Computed values

[BEEF-vdW] Pt6PdNi [P4/mmm]: DOS within ~0.4 eV of E_F = 1.440 states/eV per atom, spin polarization near E_F = -20.18 %, largest local spin magnetic moment μ_spin = 0.786 μ_B
[DFT-HSE06] WTi2SiC4 [Pm], B substituting for C (next to 1 Si, 2 Ti and 1 W), 1 in 16: DOS within ~0.4 eV of E_F = 0.213 states/eV per atom